B3LYP-D4/C-PCM predicts that the aqueous-phase TS2 for Si-N bond dissociation of the silicon nitride cluster Si(NHSiH3)(OH)2-NHSiH3 by HF accompanied by H3O⁺ (3 further explicit waters, etchant at 1 mol/L, its parts already together, associative path; at this point: H transfer) has a silicon–nitrogen separation along the bond to the leaving group of 1.969 Å and a modulus of the imaginary frequency ω_i of 889 cm^-1.